First-principles data

compound; system; method; remark; ¹⁷O quadrupole coupling constant (C_Q) [MHz]
InGaZnO4 (amorphous, quench rate = 3 K/ps); O atom (bonded to 2 In and 1 Zn at 1.95 to 2.10 Å), defect-free, quenched sample 8; r2SCAN with semicore states; "such values missed their lab check; a learned potential made the glass; the sign means little, as η is near 1"; 2.95